Calculated properties

NbV2TiO8 (space group Pmmm, No. 47) was studied in r²SCAN, where its total magnetic moment per atom equals 0.24 μB/atom.
Zn3Mg3TeS2Se3 (space group P31m, No. 157) was studied in PET-OMat-S (machine-learned potential), where its volume equals 25.0 Å^3/atom.
MoN (space group P6_3/mmc, No. 194) was studied in PBE, where its formation enthalpy equals -0.62 eV/atom. Experiment gives MoN (phase not stated) a formation enthalpy of -70 kJ/mol, or -0.363 eV/atom.
Within PET-OMat-S (machine-learned potential), MgH2 (space group Pnma) is found to have a total energy with respect to the rutile-type structure of 92.65 meV per atom.
AlInBN3 (space group Cmcm, No. 63) was studied in PBE0@PBE, where its theoretical energy band gap equals 2.97 eV.
Within optB88-vdW, VW3S5Se3 (space group P3m1, No. 156) (remark: doubtful: it includes the strain energy of another functional's geometry) is found to have a formation enthalpy of -0.87 eV/atom.
Within PBE, GeSi5 (space group Imm2, No. 44) (remark: without LO-TO splitting) is found to have a highest Γ-point phonon frequency of 498 cm⁻¹.
AgCo (space group Pm-3m, No. 221) was studied in SevenNet-l3i5 (machine-learned potential), where its single-crystal elastic constant C11 equals 114.1 GPa, its single-crystal elastic constant C12 equals 160.3 GPa and its single-crystal elastic constant C44 equals 112.0 GPa.